Computed values

When Al₂ScSn in No. 123 is calculated with rSCAN, the formation enthalpy is -0.34 eV per atom. When BaPtAlSn2 in Imm2 is calculated with LDA (remark: doubtful: it includes the strain energy of another functional's geometry), the formation enthalpy is -0.74 eV per atom. When Li2GaBS4 in I-4 is calculated with PET-OMat-S (machine-learned potential), the formation enthalpy is -0.91 eV per atom. When GeMn₂Pd in No. 123 is calculated with PET-OMat-S (machine-learned potential), the formation enthalpy is -0.15 eV per atom. We ran PET-MAD-S 1.6 (machine-learned potential) on At₃Ba₄ClH₄ in No. 107 and found that its formation enthalpy is -1.47 eV per atom. When Zr2Au in I4/mcm is calculated with r²SCAN, the formation enthalpy is -0.40 eV per atom. When Ti5TaAl2C4 in P-3m1 is calculated with HSE06, the formation enthalpy is -0.92 eV per atom. We ran HSE06 on BaLu3 in P4/mmm (remark: doubtful: it includes the strain energy of another functional's geometry) and found that its formation enthalpy is 0.24 eV per atom. We ran MACE-MPA-0 (machine-learned potential) on Sc2TiC2 in C2/c and found that its formation enthalpy is -0.63 eV per atom. When PbSSeSn in No. 8 is calculated with MACE-MPA-0 (machine-learned potential), the formation enthalpy is -0.49 eV per atom. We ran HSE06 on KAg2SbSe4 in I-42m and found that its formation enthalpy is -0.47 eV per atom. We ran PET-OMat-S (machine-learned potential) on HgPb₂Sn₃Te₆ in No. 12 and found that its formation enthalpy is -0.28 eV per atom. We ran HSE06 on Al4N3P in Cm and found that its formation enthalpy is -1.01 eV per atom. When Mo2InSn3 in Fmm2 is calculated with BEEF-vdW, the formation enthalpy is 0.13 eV per atom. We ran r²SCAN on CaRuSn in No. 129 and found that its formation enthalpy is -0.45 eV per atom. We ran MS-PBEl on As₃Ga₃NSb in No. 25 (remark: doubtful: it includes the strain energy of another functional's geometry) and found that its formation enthalpy is 0.12 eV per atom.